crystal	case	method	dTS(C-H), breaking bond [Å]	magnitude of the imaginary frequency at the transition state in the rigid-slab approximation [cm-1]	q_ads(TS), net Bader charge [e]	E_ZPE(TS) − E_ZPE(IS) [eV]
reaction Rh(EtCp)(cod)* → Rh(cyclo[CCH2CH2CHCHCH2CH2CH])(EtCp)* + H* on Rh(211) precovered with 7.3 CO per nm²	1.78 nm² cell, cod: 1,5-cyclooctadiene	rev-vdW-DF2	1.54	810	0.56	-0.24